First-principles data

Formula & Space group & Method & Atomic volume [Å³/atom] \\
\hline
V3Fe & Pm-3n & HSE & 12.0 \\